DFT results

## CdPbAs₂ (P4̄m2, #115)
r2SCAN+D3(BJ) results
calculated band gap: 0.00 eV